Calculated properties

- YPdGa5 in P4/mmm, tetragonal: DFT-r2SCAN intensity reflection coefficient at 450 nm 63 %, intensity reflection coefficient at 550 nm 64 %, intensity reflection coefficient at 633 nm 61 %, intensity reflection coefficient at 650 nm 60 %